DFT results

ordered Sn₀.₅Ge₀.₂₅Si₀.₂₅ (R3m), neutral Sn-on-Si antisite defect, 28-atom simulation cell, with respect to the elemental phases by PBEsol (remark: doubtful: it includes the strain energy of another functional's geometry) → defect formation enthalpy ΔHf -0.36 eV
HfNbC₂ (R3̄m), (112̄0) surface, film thickness 6.4 Å by rev-vdW-DF2 (remark: doubtful: it includes the strain energy of another functional's geometry) → surface energy σ 3.68 J/m²
Li₂HfF₆ (P3̄1m), (112̄0) surface, film thickness 10.1 Å by SevenNet-l3i5 (machine-learned potential) → surface energy σ 0.84 J/m²
IrCuAl₂ (P4/mmm) by PBEsol → density of electronic states g(E) within roughly 0.4 eV on either side of the Fermi level 0.274 states/eV per atom
Ti₂HfCN₂ (Imm2), (010) surface, film thickness 6.5 Å by r2SCAN → density of electronic states g(E) within roughly 0.2 eV on either side of the Fermi level 0.356 states/eV per atom
Be (P6₃/mmc), (112̄0) surface, film thickness 3.4 Å by PBE → average nearest-neighbour interatomic distance 2.133 Å, film thickness (nucleus to nucleus) 2.114 Å, separation of the closest pair of atoms 2.114 Å
ordered InP₀.₅Sb₀.₅ (R3m), (112̄0) surface, film thickness 8.9 Å by PBEsol → valence band maximum below the vacuum level 4.88 eV
BaCa₂Ta₃O₉ (P3̄m1) by PBEsol → density of electronic states g(E) within roughly 0.4 eV on either side of the Fermi level 0.231 states/eV per atom
ordered Ta₀.₅Nb₀.₅N (P6̄m2), substitutional Hf impurity at the Nb site, 1 of 9 replaced by PET-OMAD-S (machine-learned potential) → ΔE_sub -0.68 eV
Ta₄Nb₃MoC₆ (Pm) by PET-OMat-S (machine-learned potential) → enthalpy of formation -0.53 eV atom⁻¹
PbCdSSe (R3m), (112̄0) surface, film thickness 6.1 Å by HSE03 → valence band maximum below the vacuum level 5.53 eV
NaSnP (P63mc), (11-20) surface, 5.9 Å film by PBEsol → calculated lowest direct bandgap 1.170 eV